First-principles data

At the r²SCAN+D4 level, a neutral Ag-on-S antisite defect (site 4 of 4) in monoclinic AgS2 (Cc) (S-rich limit, 36-atom supercell) shows a defect formation energy of 1.92 eV.

According to rev-vdW-DF2, a neutral In vacancy defect (site 3 of 4) in orthorhombic In3As2Sb (Pmm2) (pure-element reservoirs, 24-atom supercell) (remark: doubtful: it includes the strain energy of another functional's geometry) has a defect formation energy of 1.88 eV.

According to DFT-PBEsol, a neutral Ga vacancy in MgPd2Ga (Fm-3m) (32-atom cell, from the pure elements) has a defect formation energy of 2.28 eV.

According to r²SCAN+rVV10, a neutral W vacancy defect in rhombohedral TaWS2Se2 (R3m) (pure-element reservoirs, 24-atom supercell) has a defect formation energy of 5.32 eV.

At the r²SCAN+SOC level, a neutral Pt-on-Bi antisite defect in tetragonal Pt5SiBi (P4/mmm) (pure-element reservoirs, 28-atom supercell) (remark: doubtful: it includes the strain energy of another functional's geometry) shows a defect formation energy of -0.33 eV.

According to DFT (LDA), a neutral Cu vacancy defect in cubic AgCu2 (Fd-3m) (Ag-rich limit, 24-atom supercell) (remark: doubtful: it includes the strain energy of another functional's geometry) has a defect formation energy of 1.34 eV.

At the DFT-PBEsol level, a neutral Nb-on-Hf antisite (site 5 of 5) in TiHf5NbC7 (Cm) (42-atom cell, from the pure elements) shows a defect formation energy of 0.44 eV.

At the DFT-PBEsol level, a neutral B vacancy defect (site 3 of 3) in monoclinic Ga2AlB3As6 (Cm) (pure-element reservoirs, 48-atom supercell) (remark: doubtful: it relaxed to a cell whose proportions differ from the given one's by over 8%) shows a defect formation energy of 1.30 eV.

According to SevenNet-0 (machine-learned potential), a neutral Sn-on-Cu antisite defect (next to 8 Pd and 4 Sn) in monoclinic Pd4Cu3Sn2 (C2/m) (pure-element reservoirs, 36-atom supercell) has a defect formation energy of 0.16 eV.

At the DFT-r2SCAN level, a neutral Ni vacancy defect (9-fold site) in hexagonal HfNiAl (P-62m) (pure-element reservoirs, 27-atom supercell) shows a defect formation energy of 2.55 eV.

At the DFT-PBEsol level, a neutral Ag-on-Pt antisite defect (site 3 of 5) in tetragonal Pt12AgZn3 (P4/mmm) (pure-element reservoirs, 32-atom supercell) shows a defect formation energy of 0.49 eV.

According to r²SCAN+D3(BJ), a neutral Se-on-Sn antisite defect (next to 5 S and 1 Se) in monoclinic HfSn3S7Se (Cm) (pure-element reservoirs, 24-atom supercell) has a defect formation energy of 2.53 eV.

According to PBEsol+D3(BJ), a neutral C-on-S antisite defect in orthorhombic LiCNS (Pnma) (pure-element reservoirs, 32-atom supercell) (remark: doubtful: it includes the strain energy of another functional's geometry) has a defect formation energy of 5.05 eV.

At the DFT-r2SCAN level, a neutral Al vacancy defect (site 2 of 2) in orthorhombic In3Al3B2N8 (Cmm2) (pure-element reservoirs, 32-atom supercell) shows a defect formation energy of 7.58 eV.

At the MS1 level, a neutral Mo vacancy defect (next to 2 S and 4 Se) in orthorhombic Mo3ReS6Se2 (Pmm2) (pure-element reservoirs, 24-atom supercell) (remark: doubtful: it includes the strain energy of another functional's geometry) shows a defect formation energy of 5.59 eV.

According to DFT-PBEsol, a neutral Te-on-Cr antisite in PdCr2Te4 (I41/amd) (28-atom cell, from the pure elements) has a defect formation energy of 0.97 eV.